α-cristobalite SiO2(101) with 4.9 single silanols per nm², reaction O-SbCl2* + H2O → O-SbCl(OH)* + HCl (co-reactant's ligand exchange; following O-H* + SbCl3 → O-SbCl2* + HCl; the grafted Sb is bonded to one O of the surface), 1.63 nm² cell by HSE06-D3(BJ)//r²SCAN+rVV10 (remark: not checked against measurements) => adsorption energy of the reactant before it reacts (negative values mean binding) -0.76 eV, overall reaction energy, from separated reactants to separated products 0.51 eV, reaction energy for the lowest-energy site found, between separated reactants and separated products 0.40 eV, reaction energy from separated reactants to adsorbed products, before desorption 0.09 eV, desorption energy E_des (gaseous product) 0.42 eV
β-Si3N4(0001) slab covered with 6.0 Cl/nm² and 6.0 NH/nm², etch step (*N)SiCl3 + HCl(g) → *NH + SiCl4(g) (HCl breaking the last Si-N back bond; once the site has reacted with 2 HCl), 1.50 nm² cell by HSE06-D3(BJ)//r²SCAN+rVV10 (remark: not checked against measurements; includes the strain of a crowded layer) => ΔE_ads prior to reaction (< 0 when bound) -0.19 eV, energy of the separated products relative to the separated reactants -0.91 eV, reaction energy from separated reactants to adsorbed products -1.46 eV, desorption energy E_des of the volatile product 0.55 eV
(2×1)-reconstructed Si(100) surface with each dimer atom capped by a single H, etch step (*Si)2(*SiH)SiBr + Br2(g) → (*Si)(*SiH)SiBr2 + *SiBr (Br2 breaking the Si-Si back bond), 1.18 nm² cell by r²SCAN+rVV10 (remark: not checked against measurements) => ΔE_ads prior to reaction (< 0 when bound) -0.37 eV, ΔE (separated reactants → product) -0.86 eV
clean Ge(111)-2×2 adatom surface, reaction Si3H8(g) → Si3H7* + H* (dissociative adsorption; Si3H7 goes to the Ge rest atom and H to the Ge adatom) at an adatom and the nearest rest atom (bare Ge and bare Ge), 1.66 nm² cell by RPBE//r²SCAN+rVV10 (remark: not checked against measurements) => adsorption energy of the reactant before it reacts (negative values mean binding) 0.28 eV, reaction energy ΔE, separated reactants → product -0.08 eV